First-principles data

r2SCAN+rVV10 run on Na2MgSnS4 (space group I-4) finished: net moment = 0.00 μB/atom
r2SCAN meta-GGA run on V6NiGa (space group Pm-3) finished: volume = 12.9 Å³/atom